First-principles data

Calculations on a freestanding 0.63-nm-thick (110)-oriented thin film of rhodium aluminide (Pm-3m) (3 atomic planes, ordered array of 8 F adatoms per nm² on the upper surface) with r²SCAN yield an adsorbate height h_F measured from the film's topmost atom of 1.50 Å and a smallest F adatom–Al nearest-neighbour separation of 1.70 Å.